## clean (111) surface of platinum, reaction [C4H9S]* + MoCl5 → Cl* + [C4H9S]MoCl4 at a full inhibitor layer of butanethiol (bound by BuSH → C4H9S* + ½ H2; 5.4 per nm²), surface cell area 1.67 nm², p = 10 Pa
transition-state theory on rev-vdW-DF2//r2SCAN+rVV10 results
remark: not checked against measurements; a lower path may exist; each molecule is taken to wait as the bound ion; from a constrained structure, not a true saddle; its electronic state is in doubt; the top may be a constrained point on the way into the layer; with estimated vibrations
log10 of the reverse rate constant in s⁻¹ (400 °C): -2.5

## a-HfO$_2$ with a surface OH coverage of 6.7 per nm², reaction [C5H7O2]* + HfCpCl3 → Cl* + [C5H7O2]Hf(C5H5)Cl2* (HfCpCl3 = trichloro(cyclopentadienyl)hafnium) at a full inhibitor layer of acetylacetone (enol) (bound by Hacac + OH* → C5H7O2* + H2O; 3.3 per nm²), surface cell area 1.19 nm², p = 10 Pa
transition-state theory on r2SCAN+rVV10 results
remark: not checked against measurements; from a constrained structure, not a true saddle; in the adsorbed product the ligand only bridges to the surface; one patch of a glass that a learned potential made; the true top may be higher; with estimated vibrations
log10 of the reverse rate constant in s⁻¹ (250 °C): 2.9

## bare Co(0001), reaction C4H10O3P* → C4H10O2P* + O* at a full inhibitor layer of butylphosphonic acid (bound by BuPO3H2 → PC4H10O3* + ½ H2; 5.4 per nm²), 1.47 nm² cell
transition-state theory on optB88-vdW//r2SCAN+rVV10 results
remark: r2SCAN+rVV10 missed its lab check on layers' densities and losses; the products may lie far above their lowest places; with estimated vibrations
log10 of the reverse rate constant in s⁻¹ (250 °C): 12.3

## amorphous MoO$_3$ with 4.1 OH/nm² (model of the native oxide on Mo), reaction O-H* + HfCl4 → O-HfCl3* + HCl at a full inhibitor layer of pyridine (bound by pyridine → C5H4N* + H*; 2.0 per nm²), surface cell area 1.46 nm², p = 10 Pa
transition-state theory on HSE06-D3(BJ)//r2SCAN+rVV10 results
remark: not checked against measurements; a structure isn't fully relaxed; from a constrained structure, not a true saddle; its electronic state is in doubt; one patch of a glass that a learned potential made; with estimated vibrations
log10 of the reverse rate constant in s⁻¹ (250 °C): 12.7

## clean TiN(100), reaction [CHO2]* + Mo(CO)6 → [CHO2]Mo(CO)5* + CO at a full inhibitor layer of HCOOH (bound by HCOOH → CHO2* + ½ H2; 5.6 per nm²), surface cell area 1.78 nm², p = 10 Pa
transition-state theory on rev-vdW-DF2//r2SCAN+rVV10 results
remark: not checked against measurements; from a constrained structure, not a true saddle; with estimated vibrations
log10 of the reverse rate constant in s⁻¹ (250 °C): 6.4
log10 of the reaction probability per collision (250 °C): -22.1

## W(110) with a (2×1) overlayer of 0.5 ML O in threefold hollow sites, reaction Ru(tmm)(CO)3 → C7H5O3Ru* + H* (by C-H scission, on the surface's metal atoms; Ru(tmm)(CO)3 = tricarbonyl(trimethylenemethane)ruthenium), surface cell area 1.13 nm², p = 10 Pa
transition-state theory on r2SCAN+rVV10 results
remark: this method missed its lab check on sticking probabilities; a lower, reacted state exists; a structure isn't fully relaxed; the saddle may be that of another motion
log10 of the reverse rate constant in s⁻¹ (250 °C): 0.4
log10 of the reaction probability per collision (250 °C): -5.4

## non-crystalline RuO$_2$ skin on Ru(0001) carrying 3.8 OH groups per nm² (native oxide of ruthenium, modelled), reaction MoCl5 → MoCl4* + Cl* at a full inhibitor layer of aniline (bound by aniline + OH* → C6H6N* + H2O; 3.8 per nm²), less one molecule per cell,, surface cell area 1.57 nm², p = 10 Pa
transition-state theory on r2SCAN+rVV10 results
remark: not checked against measurements; from a constrained structure, not a true saddle; its electronic state is in doubt; one patch of a glass that a learned potential made; with estimated vibrations
log10 of the reverse rate constant in s⁻¹ (400 °C): 7.9
log10 of the forward rate per site in s⁻¹, ignoring the reverse reaction (400 °C): 4.1

## bare Ta(110), reaction Ru(EtCp)2 → C14H17Ru* + H* (by C-H scission; Ru(EtCp)2 = bis(ethylcyclopentadienyl)ruthenium), 1.23 nm² cell, gas at 10 Pa
transition-state theory on optB88-vdW//r2SCAN+rVV10 results
remark: r2SCAN+rVV10 missed its lab check on sticking probabilities; with estimated vibrations
log10 of the reverse rate constant in s⁻¹ (250 °C): 3.2
log10 of the reaction probability per collision (250 °C): 0.0